Calculated properties

Within G0W0@ωB97X-D3(BJ)//ωB97X-D3(BJ), gaseous InMe2(OMe) (name: methoxodimethylindium) (remark: not checked against measurements) is found to have a binding energy of occupied level 8 counted down from the HOMO, degenerate levels counted once of 15.1 eV, a binding energy of occupied level 9 counted down from the HOMO, degenerate levels counted once of 20.9 eV, a binding energy of occupied level 10 counted down from the HOMO, degenerate levels counted once of 21.8 eV, a binding energy of occupied level 11 counted down from the HOMO, degenerate levels counted once of 24.2 eV and a binding energy of occupied level 12 counted down from the HOMO, degenerate levels counted once of 29.3 eV. Within G0W0@ωB97X-D3(BJ)//ωB97X-D3(BJ), gaseous P(CF3)3 (name: tris(trifluoromethyl)phosphine) (remark: not checked against measurements) is found to have a binding energy of occupied level 8 counted down from the HOMO, degenerate levels counted once of 20.2 eV, a binding energy of occupied level 9 counted down from the HOMO, degenerate levels counted once of 20.9 eV, a binding energy of occupied level 10 counted down from the HOMO, degenerate levels counted once of 21.1 eV, a binding energy of occupied level 11 counted down from the HOMO, degenerate levels counted once of 22.7 eV, a binding energy of occupied level 12 counted down from the HOMO, degenerate levels counted once of 24.2 eV and a binding energy of occupied level 13 counted down from the HOMO, degenerate levels counted once of 25.4 eV. gaseous TeCl(SH) (name: chloro(sulfanyl)tellurium) was studied in G0W0@ωB97X-D3(BJ)//ωB97X-D3(BJ) (remark: not checked against measurements), where its binding energy of occupied level 8 counted down from the HOMO, degenerate levels counted once equals 19.3 eV, its binding energy of occupied level 9 counted down from the HOMO, degenerate levels counted once equals 23.5 eV and its binding energy of occupied level 10 counted down from the HOMO, degenerate levels counted once equals 25.3 eV. Within G0W0@ωB97X-D3(BJ)//ωB97X-D3(BJ), gaseous AlMe3(NHMe2) (name: (dimethylamine)trimethylaluminium) (remark: not checked against measurements) is found to have a binding energy of occupied level 8 counted down from the HOMO, degenerate levels counted once of 17.0 eV, a binding energy of occupied level 9 counted down from the HOMO, degenerate levels counted once of 18.1 eV, a binding energy of occupied level 10 counted down from the HOMO, degenerate levels counted once of 21.0 eV, a binding energy of occupied level 11 counted down from the HOMO, degenerate levels counted once of 22.2 eV, a binding energy of occupied level 12 counted down from the HOMO, degenerate levels counted once of 24.0 eV and a binding energy of occupied level 13 counted down from the HOMO, degenerate levels counted once of 29.8 eV. Within G0W0@ωB97X-D3(BJ)//ωB97X-D3(BJ), gaseous ZnEt2(py) (name: diethyl(pyridine)zinc) (remark: not checked against measurements) is found to have a binding energy of occupied level 8 counted down from the HOMO, degenerate levels counted once of 12.0 eV, a binding energy of occupied level 9 counted down from the HOMO, degenerate levels counted once of 13.5 eV, a binding energy of occupied level 10 counted down from the HOMO, degenerate levels counted once of 13.6 eV, a binding energy of occupied level 11 counted down from the HOMO, degenerate levels counted once of 13.7 eV, a binding energy of occupied level 12 counted down from the HOMO, degenerate levels counted once of 14.1 eV and a binding energy of occupied level 13 counted down from the HOMO, degenerate levels counted once of 14.1 eV. gaseous InH2(hmds) (name: (bis(trimethylsilyl)amido)dihydridoindium) was studied in G0W0@ωB97X-D3(BJ)//ωB97X-D3(BJ) (remark: not checked against measurements), where its binding energy of occupied level 8 counted down from the HOMO, degenerate levels counted once equals 13.8 eV, its binding energy of occupied level 9 counted down from the HOMO, degenerate levels counted once equals 14.1 eV, its binding energy of occupied level 10 counted down from the HOMO, degenerate levels counted once equals 14.5 eV, its binding energy of occupied level 11 counted down from the HOMO, degenerate levels counted once equals 15.3 eV, its binding energy of occupied level 12 counted down from the HOMO, degenerate levels counted once equals 16.2 eV and its binding energy of occupied level 13 counted down from the HOMO, degenerate levels counted once equals 21.9 eV. Within G0W0@ωB97X-D3(BJ)//ωB97X-D3(BJ), gaseous SnH3(tBu) (name: (tert-butyl)trihydridotin) (remark: not checked against measurements) is found to have a binding energy of occupied level 8 counted down from the HOMO, degenerate levels counted once of 16.8 eV, a binding energy of occupied level 9 counted down from the HOMO, degenerate levels counted once of 18.4 eV, a binding energy of occupied level 10 counted down from the HOMO, degenerate levels counted once of 22.4 eV and a binding energy of occupied level 11 counted down from the HOMO, degenerate levels counted once of 25.3 eV. Within G0W0@ωB97X-D3(BJ)//ωB97X-D3(BJ), gaseous Ga(OMe) (name: methoxogallium) (remark: not checked against measurements) is found to have a binding energy of occupied level 8 counted down from the HOMO, degenerate levels counted once of 30.0 eV. gaseous InMe(NMe3) (name: methyl(trimethylamine)indium) was studied in G0W0@ωB97X-D3(BJ)//ωB97X-D3(BJ) (remark: not checked against measurements), where its binding energy of occupied level 8 counted down from the HOMO, degenerate levels counted once equals 16.5 eV, its binding energy of occupied level 9 counted down from the HOMO, degenerate levels counted once equals 16.8 eV, its binding energy of occupied level 10 counted down from the HOMO, degenerate levels counted once equals 20.3 eV, its binding energy of occupied level 11 counted down from the HOMO, degenerate levels counted once equals 20.6 eV, its binding energy of occupied level 12 counted down from the HOMO, degenerate levels counted once equals 22.9 eV and its binding energy of occupied level 13 counted down from the HOMO, degenerate levels counted once equals 23.5 eV. gaseous SnF2Br2 (name: dibromodifluorotin) was studied in G0W0@ωB97X-D3(BJ)//ωB97X-D3(BJ) (remark: not checked against measurements), where its binding energy of occupied level 8 counted down from the HOMO, degenerate levels counted once equals 18.3 eV, its binding energy of occupied level 9 counted down from the HOMO, degenerate levels counted once equals 25.3 eV and its binding energy of occupied level 10 counted down from the HOMO, degenerate levels counted once equals 36.1 eV. gaseous InMe2(NSi2H6) (name: (disilylamido)dimethylindium) was studied in G0W0@ωB97X-D3(BJ)//ωB97X-D3(BJ) (remark: not checked against measurements), where its binding energy of occupied level 8 counted down from the HOMO, degenerate levels counted once equals 13.0 eV, its binding energy of occupied level 9 counted down from the HOMO, degenerate levels counted once equals 14.1 eV, its binding energy of occupied level 10 counted down from the HOMO, degenerate levels counted once equals 14.4 eV, its binding energy of occupied level 11 counted down from the HOMO, degenerate levels counted once equals 16.7 eV, its binding energy of occupied level 12 counted down from the HOMO, degenerate levels counted once equals 18.0 eV and its binding energy of occupied level 13 counted down from the HOMO, degenerate levels counted once equals 21.9 eV.